DFT results

Within GGA-PBEsol, rhombohedral silver iron germanide Ag2Fe3Ge (R-3m, #166) (remark: not the ground state) is found to have an E_form of 0.18 eV/atom.
rhombohedral Ti-W compound Ti2W3 (R-3m, #166) was studied in PET-OMAD-S (machine-learned potential), where its E_form equals -0.07 eV/atom.
tetragonal Ti-Au-Al-Tl compound Ti2Au2AlTl (P-4m2, #115) was studied in r²SCAN, where its E_form equals -0.32 eV/atom.
Within r2SCAN-L, Ti7Ru (I4/mmm) is found to have an E_form of -0.11 eV/atom.